Crystal; Space group; System; Functional; Remark; E_f [eV per atom]
Al4BP5; R3m; -; PET-OMAD-S (machine-learned potential); -; -0.38
Pd2CoNi; C2/m; -; SevenNet-l3i5 (machine-learned potential); -; 0.08
HfZrB4; Pmma; 2 + 2 superlattice; HSE; doubtful: it includes the strain energy of another functional's geometry; -1.10
RhTaO4; I4_1md; -; r2SCAN+rVV10; -; -2.22
Mg3AuAl3Si2; P-62m; -; HSE; doubtful: it includes the strain energy of another functional's geometry; -0.26
CdBi2PbO6; R3; -; BLYP; -; -1.06
TlGaAlP3; P3m1; -; vdW-DF-cx; -; -0.20
VWSb4; Cm; -; AM05; -; 0.06
Hf2MoFe; Fm-3m; -; HSE; -; 0.26
Ta2ZrSi6; C222; -; GGA-PBEsol; -; -0.61
Mg3Zn3S2Te3Se; Cm; -; GGA-PBEsol; -; -0.77
Sc2MoAl3; R-3m; -; HSE; -; -0.48